DFT results

Within HSE, orthorhombic CsKCdPb (space group #40) is found to have a theoretical largest energy gap near the Fermi level of 0.413 eV and a theoretical highest occupied to lowest unoccupied eigenvalue gap of 0.413 eV.
Within HSE, Bi replacing Si (BiSi) in monoclinic Ag$_{2}$CdSiSe$_{2}$Te$_{2}$ (space group #5) (1 out of 4) (remark: doubtful: a missing or small moment may come from starting with too little spin, or none) is found to have a theoretical largest energy gap near the Fermi level of 0.791 eV and a theoretical highest occupied to lowest unoccupied eigenvalue gap of 0.000 eV.